3C-SiC (F-43m), Sc atom occupying a Si lattice site (Sc_Si), defect charge of -1 | HSE06 (remark: from a small supercell, whose images affect the defect strongly) | distance from Sc to C (the 4 nearest C): 2.09 Å | stretching force constant between Sc and C (the 4 nearest C): 11.6 eV/Å²